First-principles data

compound & theory & remark & migration barrier of the pair of substitutional P and a vacancy on Ir sites (along [001]) [eV] & migration barrier of the pair of substitutional P and a vacancy on Ir sites (along [1-20]) [eV] & migration barrier of the P interstitial or interstitialcy (along [001]) [eV] & migration barrier of the P interstitial or interstitialcy (along [1-20]) [eV] \\
\hline
P diffusion along the Σ5 (210)[001] symmetric tilt grain boundary in fcc Ir & r²SCAN & this method missed its lab check & 1.58 & 1.80 & 1.58 & 1.89 \\